r2SCAN+rVV10 run on a-SiN:H ([H] = 20 at.%, cell composition Si₄₄N₆₂H₂₆), reaction Si-H + NH3 → Si-NH2 + H2 of one molecule with one Si-H bond, at one 1.48 Å bond picked as typical, with the attacked Si bonded to H at 1.48, N at 1.73, N at 1.74 and N at 1.81 Å, and the leaving H to 1 Si, in the product (remark: the glass is a bond-switching model) finished: internuclear distance r between the attacked silicon and the nitrogen of the attacking molecule = 1.73 Å